{"formula": "amorphous SiO2 with 4.1×10¹⁴ OH/cm²", "case": "reaction [C2F3O2]* + HfCp(NMe2)3 → NMe2* + [C2F3O2]Hf(C5H5)(NMe2)2 (HfCp(NMe2)3 = (cyclopentadienyl)tris(dimethylamido)hafnium) at a full inhibitor layer of CF3COOH (bound by CF3COOH + OH* → C2O2F3* + H2O; 3.4 per nm²), less one molecule per cell,, slab cell with a surface area of 1.45 nm²", "xc": "r²SCAN+rVV10", "remark": "one patch of a glass that a learned potential made; the slab has a lower form", "TS bond length of the reacting Hf–O pair [Å]": 2.40, "TS bond length of the reacting N–Si pair [Å]": 1.85, "TS bond length of the reacting Hf–N pair [Å]": 2.61, "TS bond length of the reacting O–Si pair [Å]": 2.40}
{"formula": "bare (111) face of copper", "case": "reaction [C2H3O2]* + HfCpCl3 → Cl* + [C2H3O2]Hf(C5H5)Cl2* (HfCpCl3 = trichloro(cyclopentadienyl)hafnium) at a full inhibitor layer of acetic acid (bound by AcOH → C2H3O2* + ½ H2; 6.7 per nm²), slab cell with a surface area of 1.48 nm²", "xc": "r²SCAN+rVV10", "TS bond length of the reacting Hf–O pair [Å]": 2.12, "TS bond length of the reacting Hf–Cl pair [Å]": 3.05, "TS bond length of the reacting Cl–Cu pair [Å]": 2.46}
{"formula": "bare (0001) face of ruthenium", "case": "reaction [C6H5O]* + Hf(NMe2)4 → NMe2* + [C6H5O]Hf(NMe2)3* (Hf(NMe2)4 = tetrakis(dimethylamido)hafnium) at a full inhibitor layer of phenol (bound by phenol → C6H5O* + ½ H2; 2.5 per nm²), slab cell with a surface area of 1.57 nm²", "xc": "r²SCAN+rVV10", "remark": "an unconfirmed saddle", "TS bond length of the reacting Hf–O pair [Å]": 2.12, "TS bond length of the reacting Hf–N pair [Å]": 3.15, "TS bond length of the reacting N–Ru pair [Å]": 2.10}
{"formula": "hydroxylated wurtzite ZnO(0001), with 5.6 bridging OH per nm²", "case": "reaction HfCl4 → HfCl3* + Cl* at a full inhibitor layer of (dimethylamino)trimethylsilane (bound by SiMe3(NMe2) + H* → SiC3H9* + C2H7N; 2.8 per nm²), 1.44 nm² cell", "xc": "r²SCAN+rVV10", "remark": "the polar slab has an unscreened field", "TS bond length of the reacting Hf–O pair [Å]": 3.04, "TS bond length of the reacting Cl–Zn pair [Å]": 2.95, "TS bond length of the reacting Hf–Cl pair [Å]": 2.41, "TS bond length of the reacting O–Zn pair [Å]": 2.10}